Calculated properties

HSE06 hybrid DFT predicts that trigonal As₂CuYZn (P3m1) has a calculated band gap Eg of 0.46 eV.
HSE06 with spin-orbit coupling gives hexagonal BaLiSb (P6̄m2) a calculated band gap Eg of 1.10 eV.
r2SCAN meta-GGA predicts that hexagonal B₂CaO₆Sn (P6₃/m) has a calculated band gap Eg of 4.43 eV.
r2SCAN meta-GGA predicts that tetragonal Hg₈MnPd (I4mm) has a calculated band gap Eg of 0.00 eV.